First-principles data

Compound & Case & Theory & Remark & Result \\
\hline
methylated amorphous SiO$_{2}$ with 2.8 × 10¹⁴ Si-CH$_{3}$/cm² and 1.4 × 10¹⁴ OH/cm² (SiOCH model) & reaction BuSH → SBu* + H* (by S-H scission, opening one of the surface's Si-O bonds; BuSH = butanethiol), 1.45 nm² supercell, gas pressure 10 Pa & transition-state theory on ωB97M-V//r2SCAN+rVV10 & r2SCAN+rVV10 missed its lab check on sticking probabilities; one patch of a glass that a learned potential made; the product can fall back, so it assumes a further step that takes 1 s; the slab may have a lower form & log10 of the net turnover frequency in s⁻¹ at 150 °C, neglecting competing reactions -11.4; log10 of the net turnover frequency in s⁻¹ at 250 °C, neglecting competing reactions -11.2; log10 of the net turnover frequency in s⁻¹ at 350 °C, neglecting competing reactions -11.7; log10 of the net turnover frequency in s⁻¹ at 450 °C, neglecting competing reactions -12.0 \\
amorphous Si3N4 with 4.3 NH2 and 4.3 NH per nm² & reaction [C5H7O2]* + Ru(PhEt)(Et-chd) → [C5H7O2]Ru(PhEt)* + Et-chd (Ru(PhEt)(Et-chd) = (1-ethyl-1,4-cyclohexadiene)(ethylbenzene)ruthenium) at a full inhibitor layer of acetylacetone (enol) (bound by Hacac + NH2* → C5H7O2* + NH3; 3.4 per nm²), less one molecule per cell,, 1.16 nm² cell, gas at 10 Pa & transition-state theory on r2SCAN+rVV10 & not checked against measurements; its edge-sharing tetrahedra may be unusually reactive; no saddle was found; one patch of a glass that a learned potential made; the products lie above the transition state; the slab has a lower form; with estimated vibrations & log10 of the net turnover frequency in s⁻¹ at 150 °C, neglecting competing reactions -20.9; log10 of the net turnover frequency in s⁻¹ at 250 °C, neglecting competing reactions -16.0; log10 of the net turnover frequency in s⁻¹ at 350 °C, neglecting competing reactions -12.6 \\
bare Ru(0001) surface & reaction RuCpEt(CO)2 → C9H9O2Ru* + H* (by C-H scission; RuCpEt(CO)2 = dicarbonyl(cyclopentadienyl)(ethyl)ruthenium) at a full inhibitor layer of acetic acid (bound by AcOH → C2H3O2* + ½ H2; 7.6 per nm²), less one molecule per cell,, 1.57 nm² supercell, gas pressure 10 Pa & transition-state theory on rev-vdW-DF2//r2SCAN+rVV10 & not checked against measurements; a by-product's leaving isn't counted; a product has no bond to the surface, and might desorb; assumes that the H is carried off; other bonds change too; with estimated vibrations & log10 of the net turnover frequency in s⁻¹ at 150 °C, neglecting competing reactions -12.6; log10 of the net turnover frequency in s⁻¹ at 250 °C, neglecting competing reactions -10.8; log10 of the net turnover frequency in s⁻¹ at 350 °C, neglecting competing reactions -9.5 \\